DFT results

We ran DD-RSH-CAM on interstitial W in HfZrO4 (space group P21) (an ordered alloy) (remark: this charge state isn't settled) and found that its r_min(W–O), charge state q = +6 is 1.80 angstrom, its r_min(W–O), charge state q = +5 is 1.85 angstrom, its r_min(W–O), charge state q = +4 is 1.92 angstrom, its r_min(W–O), charge state q = +2 is 2.03 angstrom, its r_min(W–O), charge state q = +1 is 2.07 angstrom and its r_min(W–O), charge state q = 0 is 2.08 angstrom.